Computed values

| compound | space group | theory | result |
|---|---|---|---|
| Pb6LaO7Cl | C2/m | r2SCAN + SOC | VB spin splitting 0.00 meV; valence-band spin-splitting coefficient α 0.00 eV Å; conduction-band spin splitting 0.00 meV; linear spin-splitting coefficient of the conduction band 0.00 eV Å |
| (N2H5)(H2PO4) | P2_12_12_1 | r2SCAN + SOC | VB spin splitting 2 meV; conduction-band spin splitting 0.00 meV |